Calculated properties

Calculations on monoclinic RuNi₂La₆ (P2₁/c) with r2SCAN yield a DOS(E_F) of 0.96 per eV per atom.
Calculations on tetragonal In₄Ag₈Ca (I4/mmm) with r2SCAN yield a DOS(E_F) of 0.30 per eV per atom.
Calculations on MgAu8In2 (Immm) with r2SCAN yield a DOS(E_F) of 0.31 per eV per atom.
With r2SCAN, we obtain for monoclinic InBa₅ (C2/m) a DOS(E_F) of 0.89 per eV per atom.
Calculations on Ti2WGa (P4/mmm) with r2SCAN yield a DOS(E_F) of 0.52 per eV per atom.
With r2SCAN, we obtain for In (I41/acd) a DOS(E_F) of 0.45 per eV per atom.
Calculations on orthorhombic Rh₃Te₂ (Cmcm) with r2SCAN yield a DOS(E_F) of 0.63 per eV per atom.
Calculations on tetragonal CuPdMg₄ (I422) with r2SCAN yield a DOS(E_F) of 0.41 per eV per atom.
Calculations on cubic Be₅Ir (F4̄3m) with r2SCAN yield a DOS(E_F) of 0.30 per eV per atom.
Calculations on La8Si3Te4S (R-3m) with r2SCAN+rVV10 yield a DOS(E_F) of 0.33 per eV per atom.
Calculations on orthorhombic Pt₂EuLaGe₄ (Amm2) with r2SCAN yield a DOS(E_F) of 0.54 per eV per atom.
With r2SCAN+rVV10, we obtain for Sn2AsSe (R-3m) a DOS(E_F) of 0.52 per eV per atom.
Calculations on rhombohedral Ir₉Y₂Sr (R3̄m) with r2SCAN yield a DOS(E_F) of 0.92 per eV per atom.
With r2SCAN, we obtain for orthorhombic Co₄Hf₃Si₄ (Immm) a DOS(E_F) of 0.44 per eV per atom.
With r2SCAN, we obtain for monoclinic In₈Ir₂Ba (C2/m) a DOS(E_F) of 0.31 per eV per atom.
Calculations on tetragonal Cu₂FrF₆ (I4₁/amd) with r2SCAN yield a DOS(E_F) of 0.11 per eV per atom.
Calculations on orthorhombic In₂ZnY₂ (Amm2) with r2SCAN yield a DOS(E_F) of 0.62 per eV per atom.
With r2SCAN, we obtain for rhombohedral TiZrC₂ (R3̄m) a DOS(E_F) of 0.13 per eV per atom.
Calculations on orthorhombic Ga₈Ag₃Er₃ (Immm) with r2SCAN yield a DOS(E_F) of 0.19 per eV per atom.
With r2SCAN+rVV10, we obtain for monoclinic Cu₂BiSe₃ (Cc) a DOS(E_F) of 0.62 per eV per atom.
With r2SCAN+rVV10, we obtain for Sr2MnAlTe5 (Cmc21) a DOS(E_F) of 0.21 per eV per atom.
Calculations on Sr2In4Ga3Al (P-4m2) with r2SCAN yield a DOS(E_F) of 0.19 per eV per atom.
Calculations on rhombohedral La₂NCl (R3̄m) with r2SCAN yield a DOS(E_F) of 0.26 per eV per atom.
With r2SCAN, we obtain for rhombohedral Zn₂Mg₁₅Ba₂ (R3̄m) a DOS(E_F) of 0.48 per eV per atom.
Calculations on tetragonal Al₄Pd₅Sc (P4/mmm) with r2SCAN yield a DOS(E_F) of 0.43 per eV per atom.
Calculations on tetragonal AuCoTa (I4mm) with r2SCAN yield a DOS(E_F) of 0.19 per eV per atom.
With r2SCAN, we obtain for tetragonal Au₆PdCr (P4/mmm) a DOS(E_F) of 0.33 per eV per atom.
Calculations on monoclinic Pt₄Rh₄Ti (Cm) with r2SCAN yield a DOS(E_F) of 1.02 per eV per atom.
With r2SCAN, we obtain for tetragonal IrCoBaGe₂ (I4̄m2) a DOS(E_F) of 0.26 per eV per atom.
With r2SCAN, we obtain for monoclinic ZrY₅N₆ (C2/m) a DOS(E_F) of 0.13 per eV per atom.
Calculations on hexagonal GaCoTi (P6̄2m) with r2SCAN yield a DOS(E_F) of 0.51 per eV per atom.
Calculations on orthorhombic Cu₃MgCa₃ (Cmcm) with r2SCAN yield a DOS(E_F) of 0.56 per eV per atom.